Calculated properties

crystal	system	theory	remark	result
amorphous In-Zn oxide (In:Zn = 1:1)	In atom (bonded to 5 O at 2.08 to 2.22 Å), defect-free, quenched sample 4	r2SCAN	such values missed their lab check, which had only other elements; a learned potential made the glass	C_Q (e²qQ/h) of ¹¹⁵In 359 MHz; EFG asymmetry parameter η 0.05
breakdown of Al(C2H5)2Cl already adsorbed on Al-terminated θ-CuAl2(001) into co-products Al(C2H5)Cl* and C2H5*	-	rev-vdW-DF2	this method missed its lab check	forward activation barrier from the adsorbed reactant 0.33 eV; ETS relative to the gas-phase reactant -1.17 eV